tetragonal B1 Ga2 Ir2 Sr1 [P4/mmm, No. 123] | r2SCAN | mean Bader charge on strontium atoms 1.36 e | mean Bader charge on iridium atoms -0.80 e | mean Bader charge on gallium atoms 0.13 e | mean Bader charge on boron atoms -0.01 e